Simulation summary

r²SCAN predicts that an O atom (neighbours Ga at 1.98 Å (which has 4 O), Zn at 2.01 Å (4 O), In at 2.09 Å (5 O), Zn at 2.22 Å (5 O); 2.31 Å from the defect) at an O vacancy holding one H (charge -1; as H on metal; the missing O was bonded to 2 In and 1 Ga; nearest metals In at 1.4 Å, In at 2.1 Å, Ga at 2.7 Å, Ga at 3.2 Å and Zn at 3.2 Å) in low-density amorphous structure of InGaZnO4 at 5.53 grams per cubic centimetre (remark: such values missed their lab check; a learned potential made the glass; it may ionize in a larger cell; metals trap two of the electrons, and in HSE06 such forms are almost never as stable as charge +1; the sign means little, as η is near 1) has a ¹⁷O quadrupole coupling C_Q (eQV_zz/h) of 3.61 MHz and a quadrupolar asymmetry parameter ηQ of 0.96.